(100)-oriented Nb2CaSrO6 surface (I-42m), 5.6 Å thick film / r²SCAN+rVV10 / computed band gap 0.00 eV
(100)-oriented NbTaHf2Ge2 surface (Immm), 7.6 Å thick film / r2SCAN / computed band gap 0.00 eV
(110)-oriented CaLi2Br4 surface (C2/m), 4.0 Å thick film / r2SCAN / computed band gap 4.91 eV
(110)-oriented MoV3 surface (Cmcm), 14.6 Å thick film / HSEsol / computed band gap 0.00 eV